First-principles data

Task: estimate the PET-OMat-S (machine-learned potential) result for CaKRbSb2Sr (space group No. 25).
Answer: energy of mixing from RbKCa2Sb2 and RbKSr2Sb2 in the P4mm structure 8.911 meV/atom

Task: estimate the HSE06 hybrid DFT result for Ca3K2Rb2Sb4Sr (space group No. 42) (remark: doubtful: it includes the strain energy of another functional's geometry).
Answer: energy of mixing from RbKCa2Sb2 and RbKSr2Sb2 in the P4mm structure 3.570 meV/atom